When the reaction C2* → 2 C* on Al/Sc-terminated Al3Sc(111) precovered with 13.8 Al per nm² (periodic surface cell of 1.16 square nanometres) is calculated with RPBE//rev-vdW-DF2, the barrier height from the adsorbed reactant to the transition state is 0.33 eV, the reverse Ea relative to isolated adsorbed products is 1.31 eV and the change in transition-state energy from the clean surface, with both energies relative to the gas is -0.47 eV. We ran B2GP-PLYP-D3(BJ)//ωB97X-D3(BJ) on the gas-phase dissociative ionization e⁻ + NH2Br → NH2⁺ + Br + 2 e⁻ (remark: not checked against measurements) and found that its thermochemical threshold at 0 K is 13.11 eV. When the coincidence interface of Ir(111) with Al-terminated α-Al2O3(0001) (coincidence-site match of 3:1 surface cells, θ = 30°, Al₂O₃ strain -1.1%, -1.1%) is calculated with GGA-PBEsol (remark: not checked against measurements; an idealized interface), the work of separation for cleavage within the Ir, with its interfacial layer left attached is 5.52 J m⁻². We ran r2SCAN+rVV10 on SiPh(OMe)3 adsorbed on bare W(110) (coverage 0.67 per nm², intact) and found that its minimum C-W distance between adsorbate C and surface W is 2.18 Å, its minimum O-W distance between adsorbate O and surface W is 2.25 Å, its largest-magnitude change in C-C bond length on adsorption (signed) is 0.075 Å, its maximum change in Si–C bond length upon adsorption is -0.052 Å and its maximum change in Si–O bond length upon adsorption is 0.048 Å. We ran r2SCAN+rVV10 on atomic F adsorbed on Cu(100), with half a layer of Cl in fourfold hollows (c(2×2)) (coverage 0.99 per nm²) and found that its minimum F-Cu distance between adsorbate F and surface Cu is 2.10 Å. We ran r²SCAN on Al-doped 3C-SiC (F-43m) with 6.25% of the Si sites substituted (3.0×10²¹ cm⁻³) (periodic arrangement of neutral dopant atoms, cell size and shape as in the undoped r2SCAN bulk) (remark: not checked against measurements) and found that its change in the hole Fermi energy due to spin-orbit coupling (measured down from the valence band edge, rigid-band undoped host, same hole count) is 0.005 eV. When polar orthorhombic (Pca21) ZrO2 with Lu on 6.25% of the cation sites and Ta on 6.25% of the cation sites (stress-free, one quasi-random Zr28Lu2Ta2O64 cell, single domain, axis 1 the long one and 3 along the polarization as counted from fluorite) is calculated with r2SCAN+rVV10 (remark: not checked against measurements), the d33 is -2.6 pm/V, the d31 is -2.8 pm/V, the d32 is -2.9 pm/V, the d15 is -2.8 pm/V, the d24 is 8.6 pm/V and the d33,f (clamped film, along c) is -4.42 pm/V. We ran HSE06+rVV10 on r2SCAN+rVV10 geometries on Li/1T-PtSe₂ monolayer with one upper-face Se monovacancy (one Li atom, no substrate) (remark: the same calculation in r2SCAN+rVV10 missed its lab check) and found that its E_sheet + E_free atom − E_sheet+atom at the most stable site is 2.90 eV, its energy at the penetration transition state, referenced to the free atom is -1.75 eV, its energy at the most stable site relative to an adatom on the pristine sheet is -0.91 eV and its transition-state energy for passing through the sheet, relative to an adatom on the pristine sheet is 0.25 eV. We ran r²SCAN on (N₂)_i in amorphous In–Ga–Zn–O (In:Ga:Zn = 1:1:4) (charge 0, as an N2 molecule, with N bonded to Zn at 2.44 Å, and N bonded to no metal) (remark: a learned potential made the glass) and found that its N–N bond length is 1.097 Å, its wavenumber of the highest harmonic normal mode of the defect in a frozen host is 2356 cm⁻¹ and its average partial charge of that nitrogen from Bader analysis is -0.05 e. We ran rev-vdW-DF2//r2SCAN+rVV10 on the reaction Ga(NMe2)* + 2 F* → Ga vacancy + GaF2(NMe2)(g) at a top Ga atom (originally bonded to 3 F and 2 O) on fluorinated β-Ga2O3(010), with 11.6 F per nm² (1.37 nm² cell) (remark: not checked against measurements; the surface is metastable, as it has a lower form) and found that its E_des of the etch product is 4.73 eV. When the gas-phase oxidative addition CoCp(CO) + CH3CH2I → Co(C2H5)CpI(CO) is calculated with ωB97X-D3(BJ), the Hirshfeld charge on Co in the product is 0.07 e. When HfCl4 adsorbed on a full inhibitor layer of hexanethiol (bound by HexSH → C6H13S* + ½ H2; 5.7 per nm²) on clean ruthenium (0001) surface (at a gas pressure of 10 Pa, in a 1.57 nm² simulation cell) is calculated with transition-state theory on rev-vdW-DF2//r2SCAN+rVV10 (remark: not checked against measurements; with estimated vibrations), the common logarithm of the fraction of sites occupied by the intact molecule at equilibrium at 250 °C, disregarding reactions is -11.0.